PBEsol ΔSCF on r2SCAN+rVV10 geometries run on bare TiSi2 (001) substrate (C54 phase), Cl atom (bonded to Ti of the surface; Cl-surface Ti 2.26 Å; one of 2 alike) of reacted GeCl4 (split into Ge (on Si) and 4 × Cl (on Ti)), θ = 0.64 nm⁻² (remark: its lab check passed, but had no case like this; the thin slab distorts; the surface is metastable, as it has a lower form; other products may be lower) finished: BE(Cl 2p3/2) relative to the Fermi edge with single-line experimental calibration = 198.01 eV
rev-vdW-DF2 run on bare (111)-oriented Cu, band of the antisymmetric C-H stretch of CH2 bonded to C and S (mixed with the antisymmetric C-H stretch of CH3 bonded to C; one mode per cell) at the reacting site after the step EtSH → SEt* + H* (EtSH dissociates at a bond to H), A_cell = 0.9 nm² (remark: not checked against measurements; the product may have lower forms) finished: per-cell infrared absorption intensity for light polarized normal to the surface = 11 km/mol
HSE06 on r2SCAN geometries run on a-In–Ga–Zn–O with cation ratio In:Ga:Zn = 3:1:2, O atom (bonded to 1 Ga and 2 Zn; 3.02 Å from the defect) at an O vacancy with one H 3.6 Å away (charge -1; as H on metal; the missing O was bonded to 3 In and 1 Ga; the metals nearest to the vacant site are Zn at 1.5 Å, Ga at 1.6 Å, In at 2.5 Å, Zn at 2.8 Å and Zn at 3.5 Å) (remark: such values missed their lab check; a learned potential made the glass; it may ionize in a larger cell; metals trap two of the electrons, and in HSE06 such forms are almost never as stable as charge +1) finished: C_Q (e²qQ/h) of ¹⁷O = 5.26 MHz
r2SCAN run on amorphous gallium zinc oxide with an atomic Ga:Zn ratio of 5:1, Ga atom (with a share of the trapped electrons; neighbours O at 1.92, 1.98 and 2.09 Å; nearest metal Zn at 2.47 Å; 3.84 Å from the defect) at interstitial H (charge -1; as a hydroxyl; nearest metals Ga at 2.5 Å, Zn at 2.6 Å, Ga at 2.7 Å, Zn at 2.8 Å and Ga at 3.0 Å) (remark: not checked against measurements; a learned potential made the glass; metals trap two of the electrons; without the cell's charged background, about 0.2 eV higher per unit of positive charge; with the core hole its sign may differ) finished: initial-state Ga 1s core-level shift (CLS) from the mean Ga binding energy in the defect-free film = -0.17 eV, initial-state Ga 1s core-level binding energy shift relative to the same atom in the defect-free structure = 0.09 eV